GW (G0W0 from PBE) gives LaYSc2O6 (space group Cm, monoclinic) (+2.25% uniaxial strain parallel to [100]) a computed direct gap Eg,dir of 5.080 eV.
r2SCAN predicts that WMoO6 (space group Imma, orthorhombic) (under 4.5 GPa pressure) has a lattice parameter along the a axis of 7.447 Å, a length of lattice vector b of 7.448 Å, a c of 7.881 Å, a crystallographic density Dx of 5.710 g/cm3, a mean nearest-neighbour distance of 1.807 Å and a distance from Mo to its farthest first-shell neighbor of 1.886 Å.